Computed values

Compound & Case & Theory & Remark & Defect-induced initial-state Si 2p core-level shift for one atom 4.2 Å from the defect center [eV] & Defect-induced ΔE$_{B}$(Si 2p) (initial state, averaged over 2 atoms 4.3 Å from the defect center) [eV] & Defect-induced ΔE$_{B}$(Si 2p) (initial state, averaged over 3 atoms 4.4 Å from the defect center) [eV] \\
\hline
SiO$_{2}$ on (001) silicon under 1.5% in-plane biaxial compression & interstitial H (charge -1; 9.0 Å into the Si from the interface; nearest its centre are H at 0.0 Å, Si at 1.7 Å and Si at 2.4 Å) in a stack & PBEsol on HSE06 geometries & atoms' shifts narrowly missed their lab check; one small model of the interface & -0.48 & -0.24 & -0.27 \\